Simulation summary

crystal & symmetry & method & result \\
\hline
YAu$_2$Zn$_6$ intermetallic & P4/mmm, #123 & r2SCAN & λ$_{dip}$ (reflectance) 450 nm; reflectance at the local minimum of the reflection spectrum 61 % \\
YbCu4Cd & F-43m & r2SCAN & free-carrier plasma frequency 4.25 eV; rms electron group velocity at E$_F$ 3.77 ×10⁵ m/s; ρ$_0$ × λ 11.5 ×10⁻¹⁶ Ω m² \\
HfTi$_4$Fe$_5$ intermetallic & P4/mmm, #123 & r2SCAN & average interband dielectric loss factor ε″ over the 800–2500 nm band 20 \\
rubidium gold hydride (RbAuH$_2$) & I4/mcm, #140 & r2SCAN & ΔH$_f$ -0.31 eV/atom \\
KAg$_2$SbBr$_6$ & R3, #146 & HSE06 & calculated energy band gap 3.25 eV \\
Cs$_2$RbAu$_3$ intermetallic & P4/mmm, #123 & r2SCAN & distance between the nearest rubidium and gold atoms 3.55 Å; distance between the nearest cesium and gold atoms 3.69 Å \\
GaAl(BO3)2 & R-3 & r2SCAN shifted to the HSE06 gap & n$_{⊥c}$ (λ = 589 nm) 1.79; refractive index n in the crystallographic c direction at λ = 589 nm 1.72 \\
Rh6ZnIn5 & Cmmm & r2SCAN & average partial charge on rhodium by Bader partitioning -0.66 e; average partial charge on zinc by Bader partitioning 0.47 e; average partial charge on indium by Bader partitioning 0.70 e \\